compound & space group & case & method & surface energy γ [J/m²] \\
\hline
Ni$_{15}$ZnSi$_{24}$ (20$\bar{2}$1) & P3m1, trigonal & no spin & DFT-r2SCAN & 1.7 \\
La$_{5}$Ni$_{2}$Al$_{3}$ (1 1 1) & Cmcm, orthorhombic & no spin & DFT-r2SCAN & 0.9 \\